Simulation summary

At the DFT-PBEsol level, an Au-for-Ir substitution (AuIr) in Ir1 La1 Sr1 [P2_1/m] (site fraction 1/8) shows a substitution energy of -0.5 eV. According to vdW-DF2, In substituting for Sn in SnGeS2Se2 [P21/m] (1 in 4) (remark: doubtful: it includes the strain energy of another functional's geometry) has a substitution energy of 0.1 eV. According to DFT (r2SCAN), an As-for-P substitution (AsP) in ordered ZnSn0.5Si0.5P2 [I-4] (site fraction 1/16) has a substitution energy of 0.2 eV. At the DFT-PBEsol level, a Zr-for-Mg substitution (ZrMg) (site 1 of 2) in Mg2 O4 Si1 [P-3m1] (site fraction 1/8) shows a substitution energy of 2.3 eV. According to hybrid DFT (HSE06), Ca substituting for Ba in tetragonal BaTiO3 [P4mm] (1 in 8) (remark: doubtful: it includes the strain energy of another functional's geometry) has a substitution energy of 0.2 eV. According to hybrid DFT (HSE06), an Au-for-Pd substitution (AuPd) (site 3 of 4) in Pd20 Te7 [R-3] (site fraction 1/20) has a substitution energy of 0.8 eV. According to PET-OMat-S (machine-learned potential), a Bi-for-Pd substitution (BiPd) in Ge1 Ni1 Pd1 [P4/nmm] (site fraction 1/8) has a substitution energy of 3.1 eV. According to r²SCAN+D4, a Br-for-S substitution (BrS) in chalcopyrite CuBS2 (site fraction 1/16) (remark: doubtful: it includes the strain energy of another functional's geometry) has a substitution energy of 2.3 eV. According to optB88-vdW, a W-for-Cr substitution (WCr) (8-fold site) in Cr3 Mo4 [I4/mmm] (site fraction 1/15) (remark: doubtful: it includes the strain energy of another functional's geometry) has a substitution energy of 0.1 eV. According to r²SCAN+SOC, Al substituting for Ga (7-fold site) in Ba4Ga2O [P21/m] (1 in 8) (remark: doubtful: it includes the strain energy of another functional's geometry) has a substitution energy of 0.5 eV. According to SevenNet-l3i5+D3(BJ) (machine-learned potential), N substituting for O (site 2 of 6) in MgScTaO5 [Amm2] (1 in 30) has a substitution energy of 4.2 eV. According to PBEsol+D3, In substituting for Zn in K2ZnGe2O6 [C2221] (1 in 4) (remark: doubtful: it includes the strain energy of another functional's geometry) has a substitution energy of 1.5 eV.